Simulation summary

PET-OMAD-S (machine-learned potential) run on TiPdPtTe3Se3 in R3 (remark: doubtful: it includes the strain energy of another functional's geometry) finished: energy of mixing from Ti2PdTe3Se3 and PdPt2Te3Se3 in the R3 structure = 60.31 meV/atom